Simulation summary

Crystal & Space group & Case & Functional & Result \\
\hline
argentic oxide & P42/mmc & spin-orbit: if heavy & r2SCAN & ω_log (r2SCAN, with any SOC correction) 17.1 meV; London magnetic penetration depth of the defect-free crystal (r2SCAN plus any SOC correction) 84 nm; intrinsic coherence length ξ0 (r²SCAN, SOC-corrected where applicable) 20 nm; spread of the SC gap Δ(k) over the FS (r2SCAN, incl. any SOC correction) 36 %; λ⟨ω²⟩ (r2SCAN, with any SOC correction) 712 meV² \\
GaAl4B6 & R-3m & spin-orbit: if heavy & r2SCAN & ω_log (r2SCAN, with any SOC correction) 25.4 meV; London magnetic penetration depth of the defect-free crystal (r2SCAN plus any SOC correction) 30 nm; intrinsic coherence length ξ0 (r²SCAN, SOC-corrected where applicable) 131 nm; spread of the SC gap Δ(k) over the FS (r2SCAN, incl. any SOC correction) 71 %; λ⟨ω²⟩ (r2SCAN, with any SOC correction) 1348 meV² \\
Cs2Ag3 & P-3m1 & spin-orbit: if heavy & r2SCAN & ω_log (r2SCAN, with any SOC correction) 3.7 meV; London magnetic penetration depth of the defect-free crystal (r2SCAN plus any SOC correction) 61 nm; intrinsic coherence length ξ0 (r²SCAN, SOC-corrected where applicable) 1683 nm; λ⟨ω²⟩ (r2SCAN, with any SOC correction) 15 meV² \\
TiNbAl2 & P4/mmm & spin-orbit: if heavy & r2SCAN & ω_log (r2SCAN, with any SOC correction) 16.3 meV; London magnetic penetration depth of the defect-free crystal (r2SCAN plus any SOC correction) 46 nm; intrinsic coherence length ξ0 (r²SCAN, SOC-corrected where applicable) 448 nm; spread of the SC gap Δ(k) over the FS (r2SCAN, incl. any SOC correction) 175 %; λ⟨ω²⟩ (r2SCAN, with any SOC correction) 246 meV²; Jd (clean limit) 11 MA/cm² \\